## InSn3, (0001)-oriented film, about 11 Å thick, with Ga for the outermost In
DFT-LDA results
theoretical bandgap: 0.00 eV

## Ta5Mo3 (space group C2/m), (010) facet, 6.4 Å film
HSE results
theoretical bandgap: 0.00 eV